Simulation summary

According to r2SCAN-D4//ωB97X-D3(BJ), the post-reaction complex for the gas-phase ligand metathesis RuCl2(CO)3 + Si2H6 → RuHCl(CO)3 + SiH3SiH2Cl (singlet) (remark: not checked against measurements) has a ΔH_298 with respect to the isolated reactants of -90.1 kJ mol⁻¹.
At the r2SCAN+rVV10 level, CF4 on TiN(111) terminated by a complete O layer in the following N positions, with H on one third of the O (coverage 1.08 per nm², intact) (remark: an idealized termination) shows a closest nonbonded contact between adsorbate F and surface Ti of 3.71 Å and a maximum adsorption-induced C–F bond length change of 0.002 Å.
According to ωB97X-D3(BJ), gaseous Sb(SiH3)2⁻ (singlet, anion of: bis(silyl)antimony) has a stockholder (Hirshfeld) charge on Sb of -0.46 e and a Hirshfeld charge on each silyl ligand of -0.27 e.
According to rev-vdW-DF2, the elementary step SiHF* + * → SiH* + F* on C54-TiSi2(111) with Si termination (remark: the surface itself rearranges) has a F-Si bond length in the transition state (breaking bond) of 2.15 Å, a magnitude of the TS imaginary frequency with the slab atoms held fixed of 172 cm^-1, a net QTAIM charge on the adsorbate in the transition state of -0.64 e and a zero-point energy correction to the forward activation energy of -0.03 eV.
At the r2SCAN level, a Ga atom (bonded to 4 O at 1.83 to 1.96 Å) in amorphous In-Ga-Zn oxide (In:Ga:Zn = 2:3:1) (defect-free, quenched sample 2) (remark: such values missed their lab check; a learned potential made the glass) shows a C_Q(⁷¹Ga) of 28.2 MHz and a η (EFG) of 0.36.
At the r2SCAN level, an extra Ti atom in amorphous TiN (relaxed from the largest voids, mean over sites) (remark: a learned potential made the glass) shows a net atomic charge of Ti at its resting site from Bader analysis of 1.54 e, a Bader volume of Ti at its equilibrium site of 9.2 Å³, a local magnetic moment of Ti in the relaxed position of 0.0 μ_B and a nearest-neighbor distance of Ti in the relaxed structure of 1.96 Å.
According to LC-ωPBE-D3(BJ)/SMD//B3LYP-D4, the aqueous oxidation of the Si-Sb bond of SiH2(OH)-SbH2 (a cluster model of antimony-doped silicon) by HO2⁻ (3 further explicit waters, etchant at 1 mol/L, multistep oxidation) (remark: this method missed its lab check) has a ΔG‡ at 25 °C (maximum rise in G from the reactants or any prior minimum) of 49.1 kJ mol⁻¹ and a log10 of the pseudo-first-order Eyring rate constant per bond in s⁻¹ at 25 °C and 1 mol/L etchant of 4.2.
At the scalar-relativistic MP2 level, an isolated neutral Li–B atom pair (lowest electronic state found, head-on collision, by centre-of-mass energy) (remark: not checked against measurements) shows a distance of closest approach at 1 eV of 1.421 Å, a distance of closest approach at 3 eV of 1.249 Å, a distance of closest approach at 10 eV of 0.941 Å, a distance of closest approach at 30 eV of 0.638 Å, a distance of closest approach at 100 eV of 0.4123 Å and a distance of closest approach at 300 eV of 0.253 Å.
At the scalar-relativistic CCSD(T) level, an isolated neutral F–Si atom pair (lowest electronic state found, head-on collision, by centre-of-mass energy) (remark: not checked against measurements) shows a distance of closest approach at 1000 eV of 0.3296 Å and a distance of closest approach at 3000 eV of 0.1988 Å.
According to LAK on r2SCAN geometries, an O atom (bonded to 1 In and 3 Zn at 1.90 to 2.52 Å) in a-InGaZnO (In:Ga:Zn = 2:1:2) (defect-free, quenched sample 4) (remark: such values missed their lab check; a learned potential made the glass) has a ¹⁷O quadrupole coupling constant (C_Q) of -2.63 MHz.
At the transition-state theory on HSE06-D3(BJ)//r2SCAN+rVV10 level, the etch step (*Ge)(*GeH)(*Si)SiH + HF(g) → (*Ge)(*Si)SiHF + *GeH2 (HF breaking the Si-Ge dimer bond) on Si0.5Ge0.5(100)-(2×1) with one H per dimer atom (at a site where one Si atom starts bonded to H at 1.49, Si at 2.36, Ge at 2.40, Ge at 2.45 Å, 1.22 nm² cell) (remark: r2SCAN+rVV10 missed its lab check on barriers; one random arrangement of the alloy) shows a base-10 logarithm of the forward rate per unoccupied site in s⁻¹, from the gas at 1 Torr, 25 °C of -19.1, a base-10 logarithm of the forward rate per unoccupied site in s⁻¹, from the gas at 1 Torr, 250 °C of -9.4, a base-10 logarithm of the forward rate per unoccupied site in s⁻¹, from the gas at 1 Torr, 600 °C of -4.2, a lg(k/s⁻¹) at 25 °C, reactant already adsorbed of -12.8 and a lg(k/s⁻¹) at 250 °C, reactant already adsorbed of -2.1.
At the HSE06 on r2SCAN geometries level, an O vacancy (charge +1; the missing O was bonded to 2 Ga and 1 Zn; nearest metals Ga at 1.9 Å, Zn at 2.0 Å, Ga at 2.2 Å, Ga at 3.7 Å and Zn at 3.9 Å) in a-InGaZnO (In:Ga:Zn = 1:3:2) (remark: not checked against measurements; a learned potential made the glass; this form is never the stable one in HSE06) shows an In, Ga and H hyperfine-induced ESR width (SD of the full spectrum about its centre) of 35.7 mT, a standard deviation of the full EPR spectrum due to In, Ga and H hyperfine splittings excluding the largest-contributing nucleus of 5.6 mT and a fractional spin participation ratio in a supercell of approximately 170 atoms of 0.051.
At the r2SCAN-D4//PBE0-D3(BJ) level, the gas-phase reaction As(OiPr)3 → As(OH)(OiPr)2 + propene (remark: not checked against measurements) shows a single-step barrier height in enthalpy at 298 K of 219.7 kJ mol⁻¹.
At the optB88-vdW//rev-vdW-DF2 level, the reaction Rh(EtCp)* → Rh(cyclo[C(CHCH3)CHCHCHCH])* + H* on Rh(111) precovered with 3.0 I per nm² (1.01 nm² cell) (remark: this method puts whole depositions too far uphill) shows a ΔEr (each adsorbed species calculated separately) of -0.03 eV.
At the LDA on r2SCAN+rVV10 geometries level, an unsupported (101) nanosheet comprising 12 cationic layers of orthorhombic Pca21-ZrO2 (polar axis c, with 3 H2O taken up on each face and 1 × (H⁺ taken off on the positive face and H⁺ added on the negative face) per 37 Å² cell) (remark: not checked against measurements; rough, as the bare film leaves this phase) shows a total adsorption energy E_ads of H2O per cell, referenced to the clean film (negative = exothermic) of -11.133 eV.
At the CCSD(T)//ωB97X-D3(BJ) level, the BI⁺ + F + 2e⁻ channel in electron ionization of gaseous BFI (remark: not checked against measurements) shows a reaction threshold energy from thermochemistry at 0 K of 14.76 eV.
At the HSE06 ΔSCF on r2SCAN+rVV10 geometries level, a Hf atom (in C10H10ClHf; bonded to Cl and 10 C, and to O of the surface) of the adsorbed product of the step O-H* + HfCp2Cl2 → O-Hf(C5H5)2Cl* + HCl on hydroxylated α-cristobalite SiO2(101) (single silanols, 4.9 OH/nm²) (coverage 0.61 per nm²) (remark: its lab check passed, but had no case like this; its calibration, in a metal, may not carry over; the product may have lower forms; less sure for a transition metal in a compound) shows a Hf 4f7/2 binding energy (referenced to the vacuum level of the adsorbate-free surface, calibrated to one measured line) of 22.23 eV.
At the LAK with a full core hole on r2SCAN geometries level, an O atom (neighbours Zn at 1.94 Å (which has 4 O), Zn at 1.95 Å (4 O), Zn at 2.01 Å (4 O), Zn at 2.02 Å (3 O); 2.6 Å from the defect) at an O vacancy (charge 0; the missing O was bonded to 1 In and 3 Zn; nearest metals Zn at 1.5 Å, Zn at 1.7 Å, In at 1.9 Å, Zn at 2.5 Å and Zn at 3.6 Å) in amorphous In-Ga-Zn oxide (In:Ga:Zn = 1:1:4) (1 eV broadening, energy scale calibrated to ZnO's measured peak) (remark: such values missed their lab check; a learned potential made the glass) shows an oxygen K-edge photoabsorption onset (defined by σ reaching 0.25 Mb) of 532.38 eV, a spectral centroid Ec of the oxygen K-edge absorption in the range 528 to 548 eV of 538.48 eV and a position of the only O K-edge absorption peak of 535.9 eV.
According to r2SCAN, the fcc Cu(001)/N (7 atoms/nm²)/fcc Cu(001) interface (listed from the bottom up, close-packed rows parallel) (remark: an idealized interface) has a mean Bader net charge q of the N atoms in the interfacial layer of -1.23 e and a smallest distance between an nitrogen atom and any copper atom of 1.96 Å.
At the r2SCAN-D4/SMD//B3LYP-D4 with no outer waters level, the aqueous conversion of [Hf(C3H2O4)(H2O)6]²⁺ (square antiprismatic, singlet, ligand bound by 2 carboxyl O) to [Hf(C3H3O4)(OH)(H2O)4]²⁺ (pentagonal bipyramidal, singlet, ligand bound by 2 carboxyl O, protonated at carboxyl O) (balanced by liquid water; ligand, in any protonation state: malonate) (remark: not checked against measurements) shows a Gibbs energy change under standard-state conditions at 25 °C of 8.4 kJ mol⁻¹.
According to r2SCAN+rVV10, the reaction phenol → OPh* + H* (by O-H scission) on clean W(110) surface (1.13 nm² cell) has a Bader charge on the reacting W atom in the transition state of 0.25 e, a Bader charge on the reacting O atom in the transition state of -1.13 e and a Bader charge on the reacting H atom in the transition state of 0.20 e.
According to HSE06-D3(BJ)//r2SCAN+rVV10, tricarbonyl(2,3-dimethylbutadiene)ruthenium adsorbed on amorphous Al2O3 surface with an OH density of 7.2 nm⁻² (1.11 nm² cell) (remark: not checked against measurements; one patch of a glass that a learned potential made; the slab has a lower form) has an energy change on adsorption of the intact molecule (negative if bound) of -1.04 eV.
At the harmonic transition-state theory on RPBE//rev-vdW-DF2 level, the reaction Al(N(CH3)2)2(acac)* → Al(N(CH3)2)2* + acac* on Al-terminated θ-CuAl2(001) (acac: acetylacetonate) (remark: the surface itself rearranges; DFT didn't follow the whole path) shows a log10(k1/s⁻¹), forward step, T = 200 °C of -0.4, a log10(k1/s⁻¹), forward step, T = 300 °C of 1.9, a log10(k1/s⁻¹), forward step, T = 400 °C of 3.5, a log₁₀(k_−1/s⁻¹), reverse step, per site with θ = 1 for each reacting adsorbate, T = 300 °C of 2.2 and a log10 of the reaction probability per gas-surface collision at 300 °C of -14.1.
At the RPBE//rev-vdW-DF2 level, CH3N(CH)CH2* on Al-terminated RuAl(100) (remark: the same calculation in rev-vdW-DF2 missed its lab check) shows a ΔE_form with CH4, NH3 and H2 gases as the energy reference of 4.34 eV.